Simulation summary

r2SCAN predicts that LaSi [Cmcm] has an axial strain ε$_{a}$ (%) at a volume strain of 1% of 0.29, a percentage b-axis strain at 1% volumetric strain of 0.50 and a linear strain along c (%) per 1% increase in volume of 0.21.